{"compound": "In1 Ir4 Mg1 Sc2", "space_group": "P4/mmm, no. 123", "method": "PBEsol + SOC", "highest phonon energy [meV]": 43}
{"compound": "Hf2V3Co", "space_group": "R-3m", "method": "DFT (r2SCAN)", "highest phonon energy [meV]": 41}
{"compound": "LaCo2B2", "space_group": "I4/mmm", "method": "DFT (r2SCAN)", "highest phonon energy [meV]": 80}
{"compound": "Pd2 Si1 Sn1 Sr1", "space_group": "P4/nmm, no. 129", "method": "PBEsol + SOC", "highest phonon energy [meV]": 40}